Computed values

## clean (100)-oriented TiN surface, reaction Ru(tmm)(CO)3 → Ru(tmm)(CO)2* + CO* (Ru(tmm)(CO)3 = tricarbonyl(trimethylenemethane)ruthenium) at a full inhibitor layer of phenol (bound by phenol → C6H5O* + ½ H2; 5.6 per nm²), less one molecule per cell,, 1.78 nm² supercell, gas pressure 10 Pa
transition-state theory on rev-vdW-DF2//r²SCAN+rVV10 results
remark: not checked against measurements; from a constrained structure, not a true saddle; with estimated vibrations
Arrhenius E$_{a}$ of the reaction from the adsorbed state at 250 °C: 4.64 eV
log10 of the forward rate constant from the adsorbed state (s⁻¹) at 250 °C: -33.4
log10 of the reaction probability at 250 °C: -45.1

## hydrogen-terminated silicon (110) surface with one H atom on each topmost Si, reaction Si-H* + RuO4 → Si-(RuO4·H)*, 1.25 nm² supercell, gas pressure 10 Pa
transition-state theory on HSE06-D3(BJ)//r²SCAN+rVV10 results
remark: r2SCAN+rVV10 missed its lab check on sticking probabilities; a lower path may exist; a lower, reacted state exists; an electron probably moves on adsorption
Arrhenius E$_{a}$ of the reaction from the adsorbed state at 250 °C: 0.12 eV
log10 of the forward rate constant from the adsorbed state (s⁻¹) at 250 °C: 10.8

## model native oxide of W: a-WO$_{3}$, 4.1 OH nm⁻², reaction O-H* + HfCl4 → O-HfCl3* + HCl at a full inhibitor layer of trimethoxy(propyl)silane (bound by Si(nPr)(OMe)3 + H* → SiC5H13O2* + CH4O; 2.0 per nm²), 1.46 nm² supercell, gas pressure 10 Pa
transition-state theory on ωB97M-V//r²SCAN+rVV10 results
remark: not checked against measurements; a higher saddle may lie on the way; an unconfirmed saddle; one patch of a glass that a learned potential made; with estimated vibrations
Arrhenius E$_{a}$ of the reaction from the adsorbed state at 250 °C: 1.08 eV
log10 of the forward rate constant from the adsorbed state (s⁻¹) at 250 °C: 2.7
log k$_{b}$ (base 10, backward reaction, s⁻¹) at 250 °C: 4.6
log10 of the reaction probability at 250 °C: -5.2

## a-Ta$_{2}$O$_{5}$ (4.7 OH/nm²), reaction O-H* + MoCl5 → O-MoCl4* + HCl at a full inhibitor layer of trimethoxy(propyl)silane (bound by Si(nPr)(OMe)3 + H* → SiC5H13O2* + CH4O; 1.6 per nm²), 1.27 nm² supercell, gas pressure 10 Pa
transition-state theory on optB88-vdW//r²SCAN+rVV10 results
remark: not checked against measurements; one patch of a glass that a learned potential made; the slab has a lower form; with estimated vibrations
Arrhenius E$_{a}$ of the reaction from the adsorbed state at 400 °C: 1.25 eV
log10 of the forward rate constant from the adsorbed state (s⁻¹) at 400 °C: 3.9
log10 of the reaction probability at 400 °C: -4.3

## clean Ru(0001), reaction Ru(EtCp)2 → C14H17Ru* + H* (by C-H scission; Ru(EtCp)2 = bis(ethylcyclopentadienyl)ruthenium) at a full inhibitor layer of pinacolborane (bound by HBpin → BC6H12O2* + ½ H2; 2.5 per nm²), less one molecule per cell,, 1.57 nm² supercell, gas pressure 10 Pa
transition-state theory on rev-vdW-DF2//r²SCAN+rVV10 results
remark: not checked against measurements; an unconfirmed saddle; with estimated vibrations
Arrhenius E$_{a}$ of the reaction from the adsorbed state at 250 °C: 0.10 eV
log10 of the forward rate constant from the adsorbed state (s⁻¹) at 250 °C: 12.2
log10 of the reaction probability at 250 °C: -1.6

## bare a-Al$_{2}$O$_{3}$, reaction Mo(PhEt)2 → Mo(PhEt)* + PhEt (Mo(PhEt)2 = bis(ethylbenzene)molybdenum), 1.11 nm² supercell, gas pressure 10 Pa
transition-state theory on optB88-vdW//r²SCAN+rVV10 results
remark: r2SCAN+rVV10 missed its lab check on sticking probabilities; a lower path may exist; crowded by its periodic images; from a constrained structure, not a true saddle; includes a rearrangement of the surface; one patch of a glass that a learned potential made; with estimated vibrations
Arrhenius E$_{a}$ of the reaction from the adsorbed state at 250 °C: 1.31 eV
log10 of the forward rate constant from the adsorbed state (s⁻¹) at 250 °C: -1.5

## clean Cu(111), reaction Ru(EtCp)2 → C14H17Ru* + H* (by C-H scission; Ru(EtCp)2 = bis(ethylcyclopentadienyl)ruthenium) at a full inhibitor layer of thiophene (bound by thiophene → C4H3S* + ½ H2; 4.7 per nm²), 1.48 nm² supercell, gas pressure 10 Pa
transition-state theory on rev-vdW-DF2//r²SCAN+rVV10 results
remark: not checked against measurements; a higher saddle may lie on the way; an unconfirmed saddle; the inhibitors move aside, over an unknown barrier; with estimated vibrations
Arrhenius E$_{a}$ of the reaction from the adsorbed state at 250 °C: 2.71 eV
log10 of the forward rate constant from the adsorbed state (s⁻¹) at 250 °C: -12.2
log k$_{b}$ (base 10, backward reaction, s⁻¹) at 250 °C: 5.7
log10 of the reaction probability at 250 °C: -25.2

## a-HfO$_{2}$ (6.7 OH/nm²), reaction O-H* + HfCl4 → O-HfCl3* + HCl at a full inhibitor layer of 1-hexyne (bound by BuCCH + OH* → C6H9* + H2O; 5.0 per nm²), less one molecule per cell,, 1.19 nm² supercell, gas pressure 10 Pa
transition-state theory on HSE06-D3(BJ)//r²SCAN+rVV10 results
remark: not checked against measurements; from a constrained structure, not a true saddle; one patch of a glass that a learned potential made; the true top may be higher; with estimated vibrations
Arrhenius E$_{a}$ of the reaction from the adsorbed state at 250 °C: 0.09 eV
log10 of the forward rate constant from the adsorbed state (s⁻¹) at 250 °C: 10.5
log10 of the reaction probability at 250 °C: -0.5

## β-Si3N4(0001) with 6.0 OH and 6.0 NH per nm², carrying the product of O-H* + RuCp2 → O-Ru(C5H5)* + CpH, reaction Ru(C5H5)* + H2 → RuH(C5H5)* + H* (with that H on an atom that held the fragment), 1.50 nm² supercell, gas pressure 10 Pa
transition-state theory on rev-vdW-DF2//r²SCAN+rVV10 results
remark: not checked against measurements; a higher saddle may lie on the way; an unconfirmed saddle; from a constrained structure, not a true saddle; the slab has a lower form
Arrhenius E$_{a}$ of the reaction from the adsorbed state at 250 °C: 0.99 eV
log10 of the forward rate constant from the adsorbed state (s⁻¹) at 250 °C: 3.1
log k$_{b}$ (base 10, backward reaction, s⁻¹) at 250 °C: 8.9
log10(forward TOF / s⁻¹) at 250 °C, without the back reaction: -3.1

## clean Co(0001), reaction [C3H9O3Si]* + HfCl4 → Cl* + [C3H9O3Si]HfCl3* at a full inhibitor layer of trimethoxy(propyl)silane (bound by Si(nPr)(OMe)3 → SiC6H15O3* + ½ H2; 1.4 per nm²), less one molecule per cell,, 1.47 nm² supercell, gas pressure 10 Pa
transition-state theory on r²SCAN+rVV10 results
remark: not checked against measurements; a higher saddle may lie on the way; from a constrained structure, not a true saddle; with estimated vibrations
Arrhenius E$_{a}$ of the reaction from the adsorbed state at 250 °C: 0.04 eV
base-10 logarithm of the Arrhenius A factor for reaction from the adsorbed precursor state in s⁻¹ at 250 °C: 13.1
log10 of the forward rate constant from the adsorbed state (s⁻¹) at 250 °C: 12.8
log k$_{b}$ (base 10, backward reaction, s⁻¹) at 250 °C: 7.3
log10 of the reaction probability at 250 °C: 0.0

## Ge(100)-(2×1), with one H on each dimer atom, reaction Ge-H* + Ru(tmm)(CO)3 → Ge-Ru(CO)3(tmm·H)* (Ru(tmm)(CO)3 = tricarbonyl(trimethylenemethane)ruthenium), 1.28 nm² cell, gas at 10 Pa
transition-state theory on HSE06-D3(BJ)//r²SCAN+rVV10 results
remark: r2SCAN+rVV10 missed its lab check on sticking probabilities
Arrhenius E$_{a}$ of the reaction from the adsorbed state at 250 °C: 1.55 eV
log10 of the forward rate constant from the adsorbed state (s⁻¹) at 250 °C: -1.2
log k$_{b}$ (base 10, backward reaction, s⁻¹) at 250 °C: -7.4
log10 of the reaction probability at 250 °C: -13.9

## wurtzite-structure (B4) CoO(0001) with 5.7 bridging OH per nm², standing in for the native oxide of cobalt, reaction C4H9S* + H2O → BuSH + OH* at a full inhibitor layer of butanethiol (bound by BuSH + OH* → C4H9S* + H2O; 5.7 per nm²), 1.40 nm² supercell, gas pressure 10 Pa
transition-state theory on rev-vdW-DF2//r²SCAN+rVV10 results
remark: r2SCAN+rVV10 missed its lab check on layers' densities and losses; includes a rearrangement of the surface; may be too slow, as its settled product isn't used; this method nearly closes the oxide's gap
Arrhenius E$_{a}$ of the reaction from the adsorbed state at 250 °C: 0.16 eV
log10 of the forward rate constant from the adsorbed state (s⁻¹) at 250 °C: 11.4

## a-MoO$_{3}$ surface (4.1 OH nm⁻²) representing the native oxide of molybdenum, reaction O-H* + MoO2Cl2 → O-MoO2Cl* + HCl at a full inhibitor layer of bis(dimethylamino)dimethylsilane (bound by SiMe2(NMe2)2 + H* → SiC4H12N* + C2H7N; 2.0 per nm²), 1.46 nm² supercell, gas pressure 10 Pa
transition-state theory on HSE06-D3(BJ)//r²SCAN+rVV10 results
remark: not checked against measurements; from a constrained structure, not a true saddle; one patch of a glass that a learned potential made; with estimated vibrations
Arrhenius E$_{a}$ of the reaction from the adsorbed state at 400 °C: 1.03 eV
log10 of the forward rate constant from the adsorbed state (s⁻¹) at 400 °C: 5.5
log k$_{b}$ (base 10, backward reaction, s⁻¹) at 400 °C: 7.9
log10 of the reaction probability at 400 °C: -7.2

## Si0.5Ge0.5(100)-(2×1), with one H on each dimer atom, reaction Ge-H* + Hf(NEtMe)4 → Ge-Hf(NEtMe)3* + HNEtMe (Hf(NEtMe)4 = tetrakis(ethylmethylamido)hafnium), 1.22 nm² cell, gas at 10 Pa
transition-state theory on rev-vdW-DF2//r²SCAN+rVV10 results
remark: this method missed its lab check on sticking probabilities; crowded by its periodic images; one random arrangement of the alloy
Arrhenius E$_{a}$ of the reaction from the adsorbed state at 250 °C: 0.28 eV
log10 of the forward rate constant from the adsorbed state (s⁻¹) at 250 °C: 10.3
log k$_{b}$ (base 10, backward reaction, s⁻¹) at 250 °C: 12.6
log10 of the reaction probability at 250 °C: -2.5

## bare W(110), reaction C4H7O* + H2O → C4H8O + OH* at a full inhibitor layer of butanoic acid (bound by nPrCOOH → C4H7O* + O* + ½ H2; 4.0 per nm²), 1.48 nm² cell, gas at 10 Pa
transition-state theory on r²SCAN+rVV10 results
remark: this method missed its lab check on layers' densities and losses
Arrhenius E$_{a}$ of the reaction from the adsorbed state at 250 °C: 0.34 eV
base-10 logarithm of the Arrhenius A factor for reaction from the adsorbed precursor state in s⁻¹ at 250 °C: 11.9
log10 of the forward rate constant from the adsorbed state (s⁻¹) at 250 °C: 8.6
log k$_{b}$ (base 10, backward reaction, s⁻¹) at 250 °C: 3.0
Arrhenius activation energy for product desorption into the gas phase at 250 °C: 1.98 eV
log10 of the pre-exponential of the product desorption step in s⁻¹ at 250 °C: 18.8

## clean C54-TiSi$_{2}$(001), reaction Hf(MeCp)2Me2 → C14H19Hf* + H* (by C-H scission; Hf(MeCp)2Me2 = dimethylbis(methylcyclopentadienyl)hafnium), 1.57 nm² supercell, gas pressure 10 Pa
transition-state theory on rev-vdW-DF2//r²SCAN+rVV10 results
remark: this method missed its lab check on sticking probabilities; includes a rearrangement of the surface; the slab has a lower form
Arrhenius E$_{a}$ of the reaction from the adsorbed state at 250 °C: 0.60 eV
log10 of the forward rate constant from the adsorbed state (s⁻¹) at 250 °C: 5.8